crystal  system  method  remark  surface energy (mean of both faces) [J/m2]  energy relative to the bulk monoclinic (P21/c) phase [meV per cation]  energy of the crystal that it was cut from relative to the bulk monoclinic (P21/c) phase [meV per cation]  magnitude of the difference between its faces' vacuum levels [eV]
a free-standing (010) film of 4 cation layers cut from polar orthorhombic (Pca21) HfO2  polar axis c, in-plane lattice relaxed, with areas as cut, bare  LDA on r2SCAN+rVV10 geometries  not checked against measurements  2.10  912.7  48.6  0.00